First-principles data

zirconium molybdenum oxide ZrMoO5 (Pm, no. 6), biaxial ε∥ = -0.5%, (010) plane
functional: DFT-PBE
volume per atom: 14 Å³/atom

defect chalcopyrite Ga2HgS4, biaxial ε∥ = +1.5%, (001) plane
functional: HSE06@PBE
theoretical lowest direct bandgap: 2.637 eV
experimental value: unstrained Ga2HgS4 (I-4): smallest direct gap = 2.84 eV

S2Se2SiSn (P2/m, no. 10)
functional: DFT (LDA)
theoretical VBM–CBM gap: 0.3 eV

Sn2GeSiO8 (Cmmm), +4.5% biaxial strain in the (001) plane, other dimensions held
functional: DFT-HSE06
theoretical lowest direct bandgap: 2.021 eV

hafnium ruthenium nitride HfRuN2 (P-6m2, no. 187), fixed HfZrN2 cell
functional: PW91
remark: doubtful
average Fermi velocity: 2.180 10⁵ m/s

strontium hafnium manganese oxide Sr3HfMn2O9 (P4mm, no. 99), -2.25% (001) biaxial strain, out-of-plane dimension fixed
functional: DFT (LDA)
DOS within ~0.4 eV of EF: 0.317 states/eV per atom
max. atomic spin moment ms: 2.550 μ_B

LuO7Si2Y (C2, no. 5)
functional: DFT-r2SCAN
ρ_calc: 5.089 g cm⁻³
average nearest-neighbour interatomic distance: 1.737 Å
length of lattice vector a: 6.829 Å
b lattice parameter: 8.915 Å
c-axis length: 4.733 Å
conventional unit cell angle β: 101.9 °

marcasite-type P2Ru
functional: GW (G0W0 from PBE)
theoretical VBM–CBM gap: 0.9 eV
experimental value: optical gap = 1.0 eV (ceramic, 298 K, approximate, sintered, diffuse reflectance)

MgZnO2 (Cm), Cm order with 50% unlike pairs
functional: WC
volume per atom: 12 Å³/atom

barium calcium arsenide BaCaAs (I4/mmm, no. 139)
functional: SevenNet-l3i5 (machine-learned potential)
remark: without LO-TO splitting
ω_max(Γ): 216 cm^-1

actinium nitride AcN (P6_3mc, no. 186), biaxial ε∥ = -0.75%, (0001) plane
functional: DFT (LDA)
volume per atom: 24 Å³/atom

ordered Hf1.5Ti1.5N2 (R32, no. 155), under 4 GPa
functional: DFT-r2SCAN
relative volume change: -1.663 %